Calculated properties

HSE06 predicts that AlInF4 (space group P4/mmm) has a calculated band gap of 3.9 eV.